Computed values

HSE06 gives Zr2PtNiGe2 (zirconium platinum nickel germanide) (P-4m2) (fixed Ti2PtNiGe2 cell) a calculated lowest direct band-gap energy E_dir of 1.151 eV.